DFT results

Compound & Space group & Theory & Remark & Computed band gap [eV] & experimental value \\
\hline
Tl2Hg4AlBr3Cl6 & P1 & HSEsol & - & 3.9 & - \\
KTl₃Te₂SeS & P2₁ & optB86b-vdW & - & 0.5 & - \\
K2P2TeO8 & P4bm & r2SCAN meta-GGA & - & 4.8 & - \\
SiPO₃N & P1 & GW (G0W0@r2SCAN) & - & 8.6 & - \\
NaBC5 & P-6m2 & GW (G0W0@r2SCAN) & - & 0.8 & - \\
Tb₄FeCr₃O₁₂ & P1̄ & HSE06 hybrid DFT & 4f levels left out & 3.1 & - \\
CsNa7Br2 & P4/mmm & optB86b-vdW & - & 0.0 & - \\
Ti₃Ni₂Sn₃ & P3m1 & HSE06 hybrid DFT & - & 0.0 & - \\
LiGa2SnSb & R3m & r2SCAN+rVV10 & - & 0.0 & - \\
BiScS₃ & P2₁/m & HSE06 hybrid DFT & - & 1.9 & - \\
In2O3 & Pbcn & r2SCANh & - & 2.4 & In2O3 (bixbyite, Ia-3): band gap = 2.7 eV (indirect, from optical absorption, approximate) \\
BiMnCrO₅ & Pbam & r2SCAN+U & - & 0.0 & - \\
Na₃BeF₅ & I4/mcm & HSE06 hybrid DFT & - & 8.4 & - \\
2H-VTe₂ & - & r2SCAN+D4 & - & 0.1 & - \\
RbMn₄O₈ & C2/m & HSE06 hybrid DFT & - & 1.6 & - \\
Y₃Ag₂AuTe₆ & P31m & HSE06 hybrid DFT & - & 1.7 & - \\
YAgO₂ & I4₁/amd & r2SCAN meta-GGA & - & 0.5 & - \\
wurtzite MgS & - & DD-r2SCANH & - & 5.7 & - \\
K3V5O14 & P31m & DD-RSH-CAM & - & 5.2 & - \\
RbRu₂O₆ & Fd3̄m & r2SCAN meta-GGA & - & 0.0 & - \\
Y₂InZrN₂ & P6₃/mmc & DFT (PBEsol) & - & 0.0 & - \\
BeGa₄Se₇ & P1 & HSEsol & - & 2.1 & - \\
Pb₂CdS₃ & P3̄m1 & HSE06 hybrid DFT & - & 1.3 & - \\
Cd2ZnO3 & Imm2 & TASK & - & 1.0 & - \\